NiAs-type manganese telluride was studied in r2SCAN+rVV10, where its r2SCAN BTE mean free path Λ50 at 50% thermal conductivity accumulation at 300 K equals 6.7 nm and its r2SCAN BTE 4ph share of heat-carrying phonon scattering at T = 300 K equals 14.0 %. Within r2SCAN meta-GGA, Ba₂SiSb₄ [Cm] is found to have a r2SCAN BTE mean free path Λ50 at 50% thermal conductivity accumulation at 300 K of 9.9 nm and a r2SCAN BTE 4ph share of heat-carrying phonon scattering at T = 300 K of 8.5 %. Within r2SCAN meta-GGA, La₃Au₃BiSb₃ [R3m] is found to have a r2SCAN BTE mean free path Λ50 at 50% thermal conductivity accumulation at 300 K of 14.9 nm and a r2SCAN BTE 4ph share of heat-carrying phonon scattering at T = 300 K of 12.7 %. Within r2SCAN+rVV10, W2TeSeS2 [Amm2] is found to have a r2SCAN BTE mean free path Λ50 at 50% thermal conductivity accumulation at 300 K of 163.9 nm, an average LTC at 300 K excluding isotope scattering, from r2SCAN Boltzmann transport calculations of 30.59 W m-1 K-1 and a r2SCAN BTE 4ph share of heat-carrying phonon scattering at T = 300 K of 2.5 %. WSiP₃ [P6₃/mmc] was studied in r2SCAN+rVV10, where its r2SCAN BTE mean free path Λ50 at 50% thermal conductivity accumulation at 300 K equals 208.8 nm and its r2SCAN BTE 4ph share of heat-carrying phonon scattering at T = 300 K equals 5.0 %. Within r2SCAN meta-GGA, LuTa₇O₁₉ [P-6c2] is found to have a r2SCAN BTE mean free path Λ50 at 50% thermal conductivity accumulation at 300 K of 5.6 nm and a r2SCAN BTE 4ph share of heat-carrying phonon scattering at T = 300 K of 14.6 %. BaCaFeN₂ [C2/m] was studied in r2SCAN meta-GGA, where its r2SCAN BTE mean free path Λ50 at 50% thermal conductivity accumulation at 300 K equals 61.2 nm and its r2SCAN BTE 4ph share of heat-carrying phonon scattering at T = 300 K equals 4.0 %. Th₃As₄ [Pnma] was studied in r2SCAN meta-GGA, where its r2SCAN BTE mean free path Λ50 at 50% thermal conductivity accumulation at 300 K equals 21.5 nm and its r2SCAN BTE 4ph share of heat-carrying phonon scattering at T = 300 K equals 9.0 %. Within r2SCAN meta-GGA, Ca₃CoN₃ [P6₃/m] is found to have a r2SCAN BTE mean free path Λ50 at 50% thermal conductivity accumulation at 300 K of 47.8 nm and a r2SCAN BTE 4ph share of heat-carrying phonon scattering at T = 300 K of 4.0 %. Within r2SCAN meta-GGA, BaCd₂Sb₂ [P6₃/mmc] is found to have a r2SCAN BTE mean free path Λ50 at 50% thermal conductivity accumulation at 300 K of 45.5 nm and a r2SCAN BTE 4ph share of heat-carrying phonon scattering at T = 300 K of 10.4 %. Within r2SCAN meta-GGA, Bi₂W₂O₉ [Pbcn] is found to have a r2SCAN BTE mean free path Λ50 at 50% thermal conductivity accumulation at 300 K of 3.9 nm and a r2SCAN BTE 4ph share of heat-carrying phonon scattering at T = 300 K of 13.0 %. FeTaTe₃ [P2₁/m] was studied in r2SCAN+rVV10, where its r2SCAN BTE mean free path Λ50 at 50% thermal conductivity accumulation at 300 K equals 45.3 nm and its r2SCAN BTE 4ph share of heat-carrying phonon scattering at T = 300 K equals 3.8 %.